Calculated properties

NbTeBr3 in P2/c by r2SCAN+D4 → calculated band gap 0.9 eV
α-BrHfN by HSEsol → calculated band gap 3.2 eV
SrSnN2 in I-42d by DD-RSH-CAM with spin-orbit coupling → calculated band gap 2.6 eV
Li5ON in R-3m by DFT-HSE06 → calculated band gap 2.7 eV